BaMgTe2 (space group R3m, #160) / PET-MAD-S 1.6 (machine-learned potential) / formation energy: -1.51 eV per atom
YVO4 (space group I41/amd, #141) / r2SCAN / formation energy: -3.34 eV per atom
Nb3CrC4 (space group Pm-3m) / r2SCAN / formation energy: -0.49 eV per atom
ordered ScSi0.5Ge0.5Te3 (space group R3, #146) / LDA / formation energy: -0.69 eV per atom
Li2H6PtO6 (space group P-3, #147) / PBEsol (remark: doubtful: it includes the strain energy of another functional's geometry) / formation energy: -1.21 eV per atom
Sr8Pt2PdAu (space group P-1, #2) / MACE-MPA-0 (machine-learned potential) / formation energy: -0.56 eV per atom
FrRbS4 (space group C2/m, #12) / SG4 / formation energy: -0.52 eV per atom
SrGe2Bi (space group P4/mmm, #123) / vdW-DF3-opt1 / formation energy: -0.29 eV per atom
BaBi2S4 (space group R-3m, #166) / rVV10 / formation energy: -0.97 eV per atom
PtSi2 (space group Pnnm, #58) / HSE06 / formation energy: -0.50 eV per atom
TaWMo2P4 (space group Amm2, #38) / optPBE-vdW (remark: doubtful: it includes the strain energy of another functional's geometry) / formation energy: -0.61 eV per atom
MnInSi (space group Pmmm) / HSE06 / formation energy: 0.29 eV per atom